- orthorhombic SrLu₂O₄ (strontium lutetium oxide) (No. 62), electrons: HSE06 with spin–orbit coupling maximum power factor per unit relaxation time (PF/τ) at 300 K 3.8 ×10¹⁰ W/(m K² s), maximum power factor per unit relaxation time (PF/τ) at 600 K 11 ×10¹⁰ W/(m K² s), maximum power factor per unit relaxation time (PF/τ) at 900 K 19 ×10¹⁰ W/(m K² s)
- trigonal MoO₈RbS₂ (No. 147), T = 300 K: r2SCAN+U median mean free path of heat-carrying phonons 5.8 nm, median speed of heat-carrying phonons 2.3 km s⁻¹, median lifetime of heat-carrying phonons 2.6 ps